Calculated properties

[DFT-HSE06] Au2Cu13 (100) surface (P-1), 10.7 Å thin film (remark: doubtful: it includes the strain energy of another functional's geometry): surface energy σ = 1.48 J/m2
[DFT-r2SCAN] Sc2In3GaN6 (100) surface (C2/m), 4.8 Å thin film: surface energy σ = 2.16 J/m2
[DFT-r2SCAN] La3Co (100) surface (Pnma), 6.9 Å thin film: surface energy σ = 0.89 J/m2
[DFT-r2SCAN] LaRuCoB2 (100) surface (I-4m2), 9.4 Å thin film: surface energy σ = 2.24 J/m2
[DFT-HSE06] InGa2AlO6 (C2/c), (001) surface, 7.8 Å film: surface energy σ = 1.36 J/m2
[PET-OMat-S (machine-learned potential)] RhZn2Ga (0001) surface (P6_3/mmc), 11.9 Å thin film: surface energy σ = 0.94 J/m2
[DFT-HSE06] KHg2AlS4 (100) surface (I222), 12.8 Å thin film: surface energy σ = 0.39 J/m2
[vdW-DF-cx] WPtNi (100) surface (I4mm), 4.1 Å thin film (remark: doubtful: it includes the strain energy of another functional's geometry): surface energy σ = 3.25 J/m2